Computed values

r2SCAN run on (111) FeIrAl2 surface (Fm-3m) finished: surface energy γ = 1.91 J/m²
r2SCAN run on Lu8Al7SbO24 (P-1) finished: calculated density = 8.30 g/cc, decomposition energy ΔEd (compound minus competing phases) = 115 meV per atom, cohesive energy (E_coh) = 6.65 eV atom⁻¹